Simulation summary

HSE06 gives the complex formed by a silicon-on-indium substitution and a molybdenum-on-indium substitution (Si(In)–Mo(In)) in bixbyite indium sesquioxide (Ia3̄) (charge +2, spin 1, on the In site with 6 O at a mean 2.19 Å and the In site with 6 O at a mean 2.19 Å, about C1 symmetry, nucleus: In with 6 O at 2.12 to 2.33 Å, 3.4 Å from the atom with the most spin) an indium-115 quadrupole coupling constant eQV_zz/h of -114 MHz, an EFG asymmetry parameter η of 0.51, a net spin within the atom's Voronoi cell of 0.004 electrons, an atomic s spin population ρs (PAW sphere) of 0.004 electrons and a net p-electron spin within the atom's projector augmented-wave sphere of 0.001 electrons.